| Crystal | Case | Functional | Remark | VBM of the upper half of the slab vs. vacuum [eV] | E<sub>CBM</sub> − E<sub>vac</sub> for the slab's top half [eV] |
|---|---|---|---|---|---|
| diamond(100)-(2×1), with one H on each dimer atom, after replacing 1.0 H per nm² by Cl | 1.01 nm^2 surface supercell | HSE06//r2SCAN+rVV10 | r2SCAN+rVV10 missed its lab check on level shifts | -5.29 | -0.64 |
| a rearranged form of bare monoclinic ZrO2(001), after replacing 0.9 O per nm² by S | 1.07 nm² cell | r2SCAN+rVV10 | - | -7.09 | -3.70 |
| Si(111) covered by 1 ML F (one per top Si atom) | 1.15 nm^2 surface supercell | HSE06//r2SCAN+rVV10 | - | -7.07 | -5.47 |
| bare AlN(10-10) following fluorine adsorption, 4.3 × 10¹⁴ cm⁻² F added | 0.93 nm^2 surface supercell | HSE06//r2SCAN+rVV10 | a rebuilt layer, which a real surface needn't reach | -7.34 | -4.10 |
| initially bare Si0.5Ge0.5(100), with buckled dimers (p(2×2)), after adsorbing 9.8 O per nm² | 1.23 nm² cell | r2SCAN+rVV10 | a rebuilt layer, which a real surface needn't reach; one random arrangement of the alloy; this method missed its lab check on level shifts | -4.68 | -3.74 |
| initially bare tetragonal SrTiO3(001), SrO-ended, after adsorbing 5.0 HBr per nm² | 1.21 nm² cell | HSE06//r2SCAN+rVV10 | a rebuilt layer, which a real surface needn't reach | -7.14 | -3.90 |
| one-OH-one-H-per-dimer Ge(100)-(2×1) with all OH on the same side of the row, after 2.3 nm⁻² of the OH is displaced by F | 1.28 nm^2 surface supercell | HSE06//r2SCAN+rVV10 | r2SCAN+rVV10 missed its lab check on level shifts | -6.06 | -4.29 |
| initially bare α-quartz SiO2(0001), closed by siloxane bridges, after replacing 1.4 O per nm² by S | 1.44 nm^2 surface supercell | HSE06//r2SCAN+rVV10 | - | -8.07 | -1.26 |
| bare InP(110) following bromine adsorption, 4.1 × 10¹⁴ cm⁻² Br added | 1.47 nm^2 surface supercell | HSE06//r2SCAN+rVV10 | a rebuilt layer, which a real surface needn't reach; r2SCAN+rVV10 missed its lab check on level shifts | -6.36 | -4.84 |
| initially bare GaAs(110), after adsorbing 1.5 F per nm² | 1.35 nm² cell | HSE06//r2SCAN+rVV10 | a rebuilt layer, which a real surface needn't reach; r2SCAN+rVV10 missed its lab check on level shifts | -5.65 | -4.16 |
| initially bare α-Al2O3(0001), after replacing 2.9 O per nm² by 2 Cl each | 1.37 nm² cell | HSE06//r2SCAN+rVV10 | a rebuilt layer, which a real surface needn't reach | -8.42 | -2.60 |
| Br-substituted β-Si<sub>3</sub>N<sub>4</sub>(0001) (rearranged, initially clean, 4.0 N replaced per nm², 3 Br per replaced N) | 1.50 nm^2 surface supercell | HSE06//r2SCAN+rVV10 | a rebuilt layer, which a real surface needn't reach | -6.33 | -3.06 |
| hexagonal 4H-SiC(11-20), initially bare, with I adsorbed at 7.5 per nm² | 1.07 nm^2 surface supercell | HSE06//r2SCAN+rVV10 | r2SCAN+rVV10 missed its lab check on level shifts | -5.48 | -3.29 |
| clean bixbyite Y<sub>2</sub>O<sub>3</sub>(111) with 1.5 O/nm² exchanged for S | 1.94 nm^2 surface supercell | r2SCAN+rVV10 | - | -5.67 | -2.83 |
| initially bare rutile GeO2(110), after adsorbing 1.9 HF per nm² | 1.07 nm² cell | r2SCAN+rVV10 | sensitive to the slab's thickness | -8.11 | -5.10 |